Simulation summary

* Cs2Mg2(SO4)3 in P63: DFT (r2SCAN) heat of formation -2.1 eV atom⁻¹
* ZrPSe in P4/nmm: r2SCAN+rVV10 net magnetic moment μ 0.0 μB/atom
* Li4OI2 in I4/mmm: r2SCAN+D4 heat of formation -1.6 eV atom⁻¹
* GaAlS3 in R-3m, (0001) surface: r2SCAN+rVV10 ionization potential (semilocal DFT) 7.61 eV, CBM depth below vacuum (semi-local functional) 5.39 eV
* Fe3Pd2CuSb3 in Pm: DFT (r2SCAN) calculated density 8.95 g/cm³, decomposition energy (negative if stable) 232 meV atom⁻¹, E_coh 3.73 eV atom⁻¹, D(E_F) 0.40 per eV per atom
* GaAs (dopant: Mg, doping density: 10^17/cm³, growth: 400 °C at anion share 0): VASP (PBEsol) (remark: an upper limit) log10 of the compensating charge density in cm⁻³ 12
* Si: silicon with 2 B added and 3 Si removed, in charge state −1, structure 2e9eec: our DFT code (PBEsol) energy relative to the starting structure -0.41 eV
* SrIrO3 on AO-ended BaZrO3 at −2% strain: our DFT code (LDA) dead-layer EOT 0.336 Å of SiO₂
* H3C-Si-CH2-Si-CH3 dimer configuration (strain ε = +1%): DFT (PBE) destabilisation due to strain and steric congestion 1.21 eV per dimer, ionisation energy 3.75 eV
* Cu2O doped to 10^17.41 cm⁻³ with zinc, grown at 1100 °C in 10^0 bar of hydrogen with the anion chemical potential a fraction 1 of the way from the anion-poor to the anion-rich limit, and subsequently annealed at 490 °C: VASP (PBEsol with hybrid band edges) (remark: hydrogen from H2 or its compound with the anion, whichever gives it the lower chemical potential) acceptor depth 0.145 eV
* ZrCu2Zn in Fm-3m: DFT (PBE) calculated density 7.83 g/cm³, decomposition energy (negative if stable) -22 meV atom⁻¹, E_coh 3.82 eV atom⁻¹, D(E_F) 0.34 per eV per atom
* Pb3ZnGe5O14 in C2: DFT (PBEsol) net magnetic moment μ 0.0 μB/atom
* Li2SrO2(0001) surface in P-3m1: DFT (r2SCAN) surface energy 0.8 J/m²
* LuRhCu4 in F-43m: DFT (r2SCAN) volume per atom 14 Å^3/atom
* A15 Ti3Hg in Pm-3n: r2SCAN+rVV10 net magnetic moment μ 0.0 μB/atom
* Sr2AlNbO6 in P-3m1: DFT (r2SCAN) calculated band-gap energy 3.4 eV
* Sr3MgNb2O9 in P-3c1: DFT (r2SCAN) heat of formation -3.2 eV atom⁻¹
* TiNbPt8 in P4/m: DFT (r2SCAN) volume per atom 15 Å^3/atom
* K2NaTlV2O6F2 in P-3m1: DFT (r2SCAN) hole self-trapping energy 1.07 eV, ε_STH − ε_VBM 2.52 eV
* PdAuTe2 in P4/mmm, face: (0 0 1): r2SCAN+rVV10, with faces that a learned potential relaxed and DFT didn't E_form of a 5 nm particle from MLFF-relaxed slabs not re-relaxed in DFT 0.021 eV atom⁻¹
* magnesium-doped CuAlO2 containing 50 mol% CuGaO2, with a dopant concentration of 10^20.7 cm⁻³, after growth in 10^0 bar of hydrogen at 1050 °C, copper share 1 and anion share 0.6 followed by annealing at 500 °C: our DFT code (r2SCAN) (remark: hydrogen from H2 or its compound with the anion, whichever gives it the lower chemical potential) log10 of the free hole concentration p in cm⁻³ 19.78, supersaturation (μ − μ_sat) -0.626 eV
* CsTh2Pa2As5 in R-3m: DFT (PBE) net magnetic moment μ 0.0 μB/atom
* SrLaNi2O6 in R32: r2SCAN+U net magnetic moment μ 0.1 μB/atom
* Zn3S2F2 in P42/nmc: r2SCAN+rVV10 heat of formation -1.6 eV atom⁻¹
* UNiAs2(001) surface in P4/nmm: RPBE H adsorption energy (RPBE) 0.04 eV, N adsorption energy (RPBE) -0.01 eV, ΔE_H* − ΔE_N* (RPBE) 0.05 eV
* TlYO2Br2 in Pmmn: r2SCAN+rVV10 volume per atom 23 Å^3/atom
* Li2MgCl4 in Cmmm: DFT (r2SCAN) calculated density 2.18 g/cm³, decomposition energy (negative if stable) -3 meV atom⁻¹
* CaY2CF4 in R3m: DFT (r2SCAN) calculated minimum direct band gap 1.10 eV
* H3CO-Si-Si-Cl surface dimer (ε = +1%): r2SCAN ΔSCF with a full core hole Si 2p binding energy shift of the left atom 0.68 eV, Si 2p binding energy shift of the right atom 0.77 eV
* magnesium zeolitic imidazolate framework with chlorine in the 2-position and hydrogen in the 4,5-positions: our DFT code (rVV10) bulk modulus K 4.56 GPa, static dielectric constant ε_s 2.01, calculated density 0.857 g/cm³
* kaolinite (Al2Si2O5(OH)4): r2SCAN+rVV10 calculated density 2.65 g/cm³, decomposition energy (negative if stable) 10 meV atom⁻¹, E_coh 5.53 eV atom⁻¹ [measured: density 2.6 g/cm³ (kaolinite, specific gravity)]
* Pt3Cu2Zn in Immm: DFT (r2SCAN) calculated band-gap energy 0.0 eV